First-principles data

1. Mo<sub>3</sub>Cs<sub>2</sub>As<sub>3</sub> (space group P-6m2): r2SCAN+rVV10 nearest neighbours (Mo–As) 2.61 Å, nearest neighbours (Cs–As) 3.53 Å
2. IrCoHf<sub>2</sub> (space group P4/mmm): DFT (r2SCAN) nearest neighbours (Hf–Co) 2.76 Å, nearest neighbours (Hf–Ir) 2.82 Å